DFT results

Within mBEEF, Mg3Ir2Cu (Cmmm) (remark: doubtful: it includes the strain energy of another functional's geometry) is found to have an E_f of -0.29 eV/atom.